With PBEsol on HSE06 geometries, we obtain for Sn on Ga's site next to a vacancy of Ga in wurtzite GaN (space group P63mc) (charge -1, spin 1/2, about C1 symmetry, nucleus: Ga with 4 N at 1.95 Å, 3.48 Å from the atom with the most spin) a quadrupole coupling eQVzz/h of ⁶⁹Ga of 2.13 MHz and a net spin on the atom (in its Voronoi cell) of -0.001 electrons.